CrZn6 [#225]; r²SCAN; mean net atomic charge of Cr from Bader analysis 0.50 e; mean net atomic charge of Zn from Bader analysis -0.08 e
K3Y2CrSe6 [C2/m]; r2SCAN+rVV10; 3p orbital population per K atom (occupied states) 6.0; centroid of the occupied K 3p PDOS (E_VBM = 0) -13.49 eV; 4d orbital population per Y atom (occupied states) 1.8; 3d orbital population per Cr atom (occupied states) 4.6; centroid of the occupied Cr 3d PDOS (E_VBM = 0) -1.80 eV; 4p orbital population per Se atom (occupied states) 4.9
Na2BeSe2 [Ibam]; r²SCAN; conduction-band effective mass 0.26 mₑ
Cs3MnBr5 [#140]; HSE06; calculated band gap 4.9 eV